Calculations on an In atom (bonded to 5 O; to 6 O without the defect; 2.61 Å from the defect) at an O vacancy holding one H (charge -1; as H on metal; the missing O was bonded to 2 In, 1 Ga and 1 Zn; nearest metals Zn at 2.1 Å, Ga at 2.2 Å, In at 2.6 Å, Ga at 3.2 Å and In at 3.2 Å) in low-density a-InGaZnO₄ (ρ = 4.75 g/cm³) with DFT-r2SCAN (remark: such values missed their lab check, which had only other elements; a learned potential made the glass; it may ionize in a larger cell; metals trap two of the electrons, and in HSE06 such forms are almost never as stable as charge +1; includes a lasting rearrangement of the glass) yield a ¹¹⁵In quadrupolar coupling constant C_Q of -336 MHz and an asymmetry parameter of the nuclear quadrupole interaction of 0.59.
With transition-state theory on r²SCAN+rVV10, we obtain for the reaction [C7H18NO2Si]* + Ru(tmm)(CO)3 → [C7H18NO2Si]Ru(tmm)(CO)2* + CO (Ru(tmm)(CO)3 = tricarbonyl(trimethylenemethane)ruthenium) at a full inhibitor layer of (3-aminopropyl)triethoxysilane (bound by APTES + H* → SiC7H18NO2* + C2H6O; 1.4 per nm²), less one molecule per cell, on amorphous SiO₂ with 4.1×10¹⁴ OH/cm² (surface cell area 1.45 nm², p = 10 Pa) (remark: not checked against measurements; an unconfirmed saddle; one patch of a glass that a learned potential made; the slab has a lower form; with estimated vibrations) a log10 of the net turnover frequency in s⁻¹ at 150 °C, neglecting competing reactions of -20.4, a log10 of the net turnover frequency in s⁻¹ at 250 °C, neglecting competing reactions of -16.9 and a log10 of the net turnover frequency in s⁻¹ at 350 °C, neglecting competing reactions of -14.4.